Crystal, Space group, System, Theory, Remark, Result, experimental value
La₃PdPt₂Sn₃, "P-62m, hexagonal", -, r²SCAN, -, volume per atom 24.0 Å3/atom, -
Ba₂PbO₃, "Cm, monoclinic", -, r²SCAN, -, formation enthalpy -2.26 eV per atom, -
TmAl₃(BO₃)₄ (thulium aluminium borate), "R32, rhombohedral", -, HSE06, 4f levels left out, theoretical band gap 7.63 eV, -
Li₂Sc₃O₅, "C2/m, monoclinic", "wavelength: 633, thickness: 200", GGA-PBEsol, -, lowest plasma energy E_p over electric-field directions 2.50 eV; spectral width of the transparent region above the lowest plasmon frequency 2.78 eV; reflectance (633 nm) 30 %; localised surface plasmon Q factor (−ε_1/ε_2) for 633 nm light 0.00; CIE L* 43; a* value 23, -
antifluorite dimagnesium silicide, -, -, "r2SCAN with independent particles and G0W0's gap, at long wavelengths", -, IPA birefringence Δn(0) in the static limit 0.000; static refractive index in the independent-particle approximation 3.56, "refractive index 4 (at 550 nm, approximate value)"
Sc₂PtAg, "Fm-3m, cubic", -, GGA-PBEsol, -, ρ_calc 8.99 g/cc; electronic DOS g(E_F) 0.70 per eV per atom, -
Cs₂ZrSnTe₄, "C2/c, monoclinic", -, r2SCAN+rVV10, -, net magnetization 0.00 μB per atom, -
KYNi₃As₃O, "P4/nmm, tetragonal", -, GGA-PBEsol, -, formation enthalpy -1.06 eV per atom, -